Task: estimate the HSE06 hybrid DFT result for La2ZnSnO6 in P21/c (carriers: holes).
Answer: minimum vertical separation between the two highest valence bands near the VBM (HSE06) 0.00 eV